First-principles data

Q: What does HSE06 give for a C–As defect pair (CSi–AsSi) in diamond cubic Si [Fd-3m]?
A: The binding energy Eb (As_{Si}^• + C_{Si}^× → (As_{Si}-C_{Si})^•, > 0 is attractive) is -0.57 eV, the binding energy Eb (As_{Si}^• + C_{Si}^× + e⁻ → (As_{Si}-C_{Si})^×, > 0 is attractive) is -0.08 eV and the binding energy Eb (As_{Si}^• + C_{Si}^× + 2 e⁻ → (As_{Si}-C_{Si})′, > 0 is attractive) is 0.15 eV.

Q: What does HSE06 give for Sc on Hf's site next to interstitial F in monoclinic HfO2 [P21/c] (remark: Sc_Hf–F_i(0) can rearrange into a lower defect; the host may rearrange around Sc_Hf–F_i(0); Sc_Hf–F_i can rearrange into a lower defect; the host may rearrange around F_i(0); F_i can rearrange into a lower defect)?
A: The binding energy Eb (neutral pair from neutral constituents, > 0 is attractive) is 0.92 eV.